DFT results

an O vacancy with added 2 H near the interface of amorphous HfO2 on amorphous SiO2, 1.5 Å into the amorphous SiO2 from interface 1 by HSE (remark: one site in one model; the passivant doesn't stay bonded at the defect; includes a wider rearrangement of the stack; an unsure charge correction; its depth differs with its charge; not checked against measurements) -> E<sub>bind</sub> (>0 if bound) with respect to 2 separate H_i at 4.0 Å inside a-SiO<sub>2</sub>, E<sub>F</sub> at the a-HfO<sub>2</sub> valence-band maximum 1.19 eV